Simulation summary

Formula  Space group  System  Theory  Remark  Result
Pd7Ge  #225  point defect Sn_Ge, site fraction 1/4  PET-OMat-S (machine-learned potential)  -  substitutional energy -0.55 eV
NaPSe3  #12  (110) surface, 12.0 Å thick film  HSEsol  -  electron affinity 3.93 eV
Mn2AuN  #166  neutral point defect V_Au, relative to the pure elements, supercell of 28 atoms  DFT-PBEsol  -  formation energy E_f 1.59 eV
Mg2Hg3Zn2SbTe6  #1  middle dopant–dopant configuration  DFT-PBEsol  doubtful: the cells may differ in a second way, such as a distortion that only some of them made, so their differences needn't come from the stated change  calculated max. energy gap near EF 0.240 eV
MgZn3Cd6S2Te8  #1  -  PET-MAD-S 1.6 (machine-learned potential)  -  Hill shear modulus 16.25 GPa; modulus of elasticity (Hill average) 43.30 GPa; maximum phonon frequency at Γ (simulation cell) 327.9 1/cm; energy relative to the composition-weighted average of Mg2Cd3STe4 and Zn2Cd3STe4 in their Imm2 forms 0.987 meV/atom; Voigt-Reuss-Hill Poisson ratio ν_VRH 0.332; polycrystalline longitudinal sound velocity 3.474 km s⁻¹
TiMo3STe7  #6  -  rVV10  -  lattice parameter a 6.241 Å; b 3.578 Å; unit-cell edge length c 13.99 Å
In5GaAsSb5  #156  point defect Te_As, site fraction 1/4  PET-OMat-S+D3(BJ) (machine-learned potential)  -  substitutional energy -0.23 eV
SrNiCuSi  #187  (11-20) surface, 4.0 Å thick film  DFT (r2SCAN)  -  E_surf 1.20 J/m²
ZrTiSi  #129  neutral point defect N_i, cell size N_atoms = 24  DFT (r2SCAN)  -  largest displacement magnitude among host-lattice atoms 0.052 Å
Ti3FeAl3Si2  #157  point defect As_Si, site fraction 1/6  LAK  doubtful: it includes the strain energy of another functional's geometry  substitutional energy 0.19 eV
BeZnS2  #122  neutral point defect V_Zn, cell size N_atoms = 32  PBEsol+SOC  doubtful: the moment doesn't fit the electron count, so bands are partly filled on this k-mesh  calculated max. energy gap near EF 2.647 eV; calculated HOMO-LUMO energy gap ΔEHL 0.000 eV
Sr2TcO4  I4/mmm  (001) surface, 19.2 Å film  HLE17  doubtful: the run may have ended in a false, metastable or unconverged electronic or spin state  work function 3.25 eV